Simulation summary

At the r²SCAN on HSE06 geometries level, a manganese atom occupying a titanium lattice site in anatase titanium dioxide (I41/amd) (charge 0, spin 3/2, about D2d symmetry, nucleus: Ti with 6 O at 1.91 to 1.99 Å, 3.02 Å from the atom with the most spin, mean of 4 alike) (remark: not checked against measurements) shows a quadrupole coupling constant eQV_zz/h for titanium-47 of 7.76 MHz. According to PBEsol on HSE06 geometries, Ti on Ga's site in zinc-blende GaP (F-43m) (charge -1, spin 1, about Td symmetry, nucleus: Ti with 4 P at 2.45 Å, part of the defect and with the most spin) (remark: not checked against measurements) has a quadrupole coupling constant eQV_zz/h for titanium-47 of 0.00 MHz. At the DFT-HSE06 level, a defect pair of a titanium atom occupying an indium lattice site and an oxygen interstitial in cubic indium oxide (charge +2, spin 1/2, on the In site with 6 O at a mean 2.19 Å, about C1 symmetry, nucleus: Ti with 7 O at 1.91 to 2.13 Å, part of the defect, 2.13 Å from the atom with the most spin) (remark: not checked against measurements) shows a quadrupole coupling constant eQV_zz/h for titanium-47 of 24.5 MHz and a quadrupolar asymmetry parameter η_Q of 0.55. According to PBEsol on HSE06 geometries, a defect pair of a barium atom occupying a hafnium lattice site and a titanium atom occupying a hafnium lattice site in monoclinic hafnium oxide (charge -3, spin 1/2, about C1 symmetry, nucleus: Ti with 6 O at 1.83 to 2.24 Å, part of the defect and with the most spin) (remark: not checked against measurements; the sign means little, as η is near 1) has a quadrupole coupling constant eQV_zz/h for titanium-47 of 16.2 MHz. According to PBEsol on HSE06 geometries, a titanium atom occupying a lanthanum lattice site in A-lanthanum oxide (charge 0, spin 1/2, about Cs symmetry, nucleus: Ti with 4 O at 1.91 to 2.03 Å, part of the defect and with the most spin) (remark: not checked against measurements) has a quadrupole coupling constant eQV_zz/h for titanium-47 of -29.7 MHz. According to DFT-HSE06, N on O's site next to Ti on Hf's site in HfSiO4 (I41/amd) (charge 0, spin 1/2, about Cs symmetry, nucleus: Ti with 7 O at 2.01 to 2.27 Å and 1 N at 2.06 Å, part of the defect, 2.06 Å from the atom with the most spin) (remark: not checked against measurements) has a quadrupole coupling constant eQV_zz/h for titanium-47 of 35.5 MHz and a quadrupolar asymmetry parameter η_Q of 0.71. According to DD-PBE0 on HSE06 geometries, a defect pair of a silicon-on-nitrogen antisite defect and a titanium atom occupying a silicon lattice site in β-silicon nitride (charge +3, spin 1, on the N site with 3 Si at a mean 1.74 Å, about Cs symmetry, nucleus: Ti with 6 N at 2.47 to 2.61 Å and 3 Si at 2.71 to 2.80 Å, part of the defect and with the most spin) (remark: not checked against measurements) has a quadrupole coupling constant eQV_zz/h for titanium-47 of 20.7 MHz. At the r²SCAN on HSE06 geometries level, a defect pair of a titanium atom occupying a silicon lattice site and a hydrogen interstitial defect in 4H-silicon carbide (4H polytype, charge 0, spin 1/2, on the quasi-cubic site of Si, about Cs symmetry, nucleus: Ti with 1 H at 1.78 Å and 5 C at 1.98 to 2.55 Å, part of the defect and with the most spin) (remark: not checked against measurements; this charge is never the stable one) shows a quadrupole coupling constant eQV_zz/h for titanium-47 of 59.3 MHz. At the DFT-HSE06 level, a ruthenium atom occupying a titanium lattice site in antiferrodistortive strontium titanate (charge +1, spin 3/2, about C1 symmetry, nucleus: Ti with 6 O at 1.87 to 2.04 Å, 3.93 Å from the atom with the most spin, mean of 3 alike) (remark: not checked against measurements; some of the distortion may be the host's own) shows a quadrupole coupling constant eQV_zz/h for titanium-47 of 10.4 MHz and a quadrupolar asymmetry parameter η_Q of 0.55.